{"formula": "Ca3Ga3N5", "sg": "P-1", "xc": "r²SCAN", "electron m* at 11° relative to [1−1−1] [mₑ]": 0.25, "electron m* at 16° relative to [111] [mₑ]": 0.26, "electron m* at 15° relative to [1−11] [mₑ]": 0.30}